{"formula": "monoclinic Nb3TaC2Se4", "sg": "#8", "xc": "MACE-MPA-0 (machine-learned potential)", "remark": "doubtful: it includes the strain energy of another functional's geometry", "energy of mixing from Nb2CSe2 and Ta2CSe2 in the R-3m structure [meV/atom]": -4.032}